Calculated properties

Na3TaO8 [I-42m]
functional: r²SCAN
volume: 12.2 Å³ per atom

TbCrO3 [Pnma]
functional: PBE+U
formation energy: -3.22 eV per atom

W2S3Se [Cm], -1% biaxial strain in the (100) plane
functional: PBE+D3(BJ)
computed band gap: 0.89 eV

tetragonal Ti₂PbSrO₆ [P4/mmm], biaxially strained by +0.75% in the (001) plane
functional: GGA-PBE
volume: 12.4 Å³ per atom

rhombohedral K₅Cl₄I [R3̄m]
functional: vdW-DF-cx
remark: without LO-TO splitting
highest zone-center phonon: 192 cm⁻¹

hexagonal close-packed ruthenium metal, shear strain of +3.38% between the [0001] and [11̄00] directions
functional: r2SCAN+D3(BJ)
remark: without LO-TO splitting
highest zone-center phonon: 269 cm⁻¹

monoclinic cobalt diantimonide, uniaxially strained by -2.4% along [100]
functional: GGA-PBEsol
computed band gap: 0.00 eV
experimental value: unstrained CoSb2 (P21/c): band gap = 0.17 eV (thermal gap)

ScGa3O6 [Cm]
functional: PW91
electron effective mass: 0.29 electron masses